Computed values

We ran ωB97X-D3(BJ) on gaseous Cr(CO)4(PH3) (name: tetracarbonyl(phosphine)chromium) and found that its shortest Cr-C distance (center to ligand) is 1.834 Å, its longest Cr-C distance (center to ligand) is 1.901 Å, its Cr-P distance is 2.315 Å, its smallest C-Cr-C angle is 89 degrees, its largest C-Cr-C angle is 178 degrees and its smallest C-Cr-P angle is 90 degrees.